First-principles data

A Be_B center in h-boron nitride (#194) (at the measured lattice, charge 0, spin 1/2, about C2v symmetry, nucleus: N with 2 B at 1.44 Å and 1 Be at 1.58 Å, with the most spin) was studied in PBEsol on HSE06 geometries, where its ¹⁴N isotropic hyperfine coupling constant equals 4.94 MHz, its nitrogen-14 anisotropic hyperfine parameter (A∥ − a)/2 equals 12.1 MHz, its ¹⁴N nuclear quadrupole coupling constant equals 3.09 MHz and its N↑ − N↓ in the atom's Voronoi cell equals 0.250 electrons.
Within rev-vdW-DF2, the band of the O-H stretch of hydrogen-bonded OH bonded to Si (the higher in wavenumber of 2 such; one mode per cell) at the reacting site after the step Ru(chd)(CO)3 → Ru(chd)(CO)2* + CO (chd = 1,3-cyclohexadiene) on α-cristobalite SiO2(101) with 4.9 single silanols per nm² (1.6 nm² cell) (remark: not checked against measurements; the product may have lower forms) is found to have an infrared intensity per cell for polarization perpendicular to the surface of 68 km/mol.
A surface Cu atom (bonded to 9 Cu, and to O of the adsorbate; 0.1 Å above the adsorbate-free surface's top heavy atom; one of 3 alike) beside intact adsorbed Ti(OiPr)4 on bare Cu(111) surface (coverage 0.67 × 10¹⁴ cm⁻²) was studied in r2SCAN ΔSCF on r2SCAN+rVV10 geometries (remark: its lab check passed, but had no case like this), where its E_B(Cu 2p3/2) (E_F = 0, calibrated to one experimental line) equals 932.55 eV, its Cu 2p3/2 CLS relative to the substrate component equals -0.25 eV, its initial-state component of the Cu 2p3/2 binding energy shift with respect to the substrate line equals -0.32 eV and its Cu 2p3/2 core-level shift from the substrate line (final-state part only) equals 0.07 eV.
Within HSE06 on r2SCAN geometries, an O atom (bonded to 3 In and 1 Zn; 2.85 Å from the defect) at an O vacancy (charge 0; the missing O was bonded to 3 In; nearest metals In at 1.6 Å, In at 2.0 Å, In at 2.1 Å, Zn at 3.6 Å and Zn at 3.6 Å) in amorphous In-Zn oxide (In:Zn = 2:1) (remark: such values missed their lab check; a learned potential made the glass) is found to have a C_Q(¹⁷O) of -3.13 MHz.